{"compound": "tetragonal tungstic oxide", "space_group": "No. 113", "system": "biaxial ε∥ = +0.5%, (110) plane", "method": "LAK", "remark": "doubtful", "hole effective mass (harmonic mean over directions) [m_e]": 1.680}
{"compound": "monoclinic TeAsI", "space_group": "No. 11", "system": "biaxial ε∥ = -1.2%, (100) plane", "method": "PBEsol+D3(BJ)", "hole effective mass (harmonic mean over directions) [m_e]": 0.667}
{"compound": "PbTiP2O8", "space_group": "C2/m", "system": "on the lattice of CaTiP2O8", "method": "PBEsol", "hole effective mass (harmonic mean over directions) [m_e]": 0.972}
{"compound": "orthorhombic Cs2Na2HfSe4", "space_group": "No. 21", "method": "PBEsol", "hole effective mass (harmonic mean over directions) [m_e]": 1.270}
{"compound": "orthorhombic CH2ClI", "space_group": "No. 33", "system": "under an applied pressure of 2 GPa", "method": "r²SCAN+D3(BJ)", "hole effective mass (harmonic mean over directions) [m_e]": 1.675}
{"compound": "perovskite zinc metagermanate", "space_group": "No. 62", "method": "r²SCAN", "hole effective mass (harmonic mean over directions) [m_e]": 3.252, "median of the optical transition energies [eV]": 10.32}
{"compound": "tetragonal Na2HCl", "space_group": "No. 123", "method": "r²SCAN", "hole effective mass (harmonic mean over directions) [m_e]": 1.402, "G_VRH [GPa]": 17.76, "VRH-averaged elastic modulus E [GPa]": 43.30, "elastic modulus C11 [GPa]": 49.68, "elastic modulus C12 [GPa]": 17.85}
{"compound": "trigonal Ba3SrSn2O6", "space_group": "No. 164", "method": "PBEsol", "hole effective mass (harmonic mean over directions) [m_e]": 0.835}